Crystal & System & Method & Remark & top harmonic frequency among the H vibrations [cm^-1] & Bader charge on H [e] \\
\hline
oxygen vacancy occupied by one hydrogen atom in low-density amorphous InGaZnO$_{4}$ (ρ = 5.24 g/cm³) & charge state -1, H bonded to Ga (1.52 Å) and Zn (1.94 Å), closest O 2.05 Å away from H & r2SCAN meta-GGA & a learned potential made the glass; this method's wavenumbers just missed their lab check & 2179 & -0.41 \\
an O vacancy holding one H in amorphous In-Ga oxide (In:Ga = 1:2) & charge -1, with H bonded to In at 1.80 Å, In at 2.11 Å, and 2.49 Å from the nearest O & r2SCAN meta-GGA & a learned potential made the glass; this method's wavenumbers just missed their lab check & 1540 & -0.45 \\
H at an interstitial site in a-Ga$_{2}$O$_{3}$ & charge: -1, H–Ga bonds: 1.66 Å and 1.89 Å, nearest O to H: 2.37 Å & r2SCAN meta-GGA & a learned potential made the glass; this method's wavenumbers just missed their lab check & 1602 & -0.47 \\
an O vacancy holding one H in amorphous Ga-Zn oxide (Ga:Zn = 5:1) & charge -1, with H bonded to Ga at 1.63 Å, Zn at 2.20 Å, and 2.55 Å from the nearest O & r2SCAN meta-GGA & a learned potential made the glass; this method's wavenumbers just missed their lab check & 1643 & -0.47 \\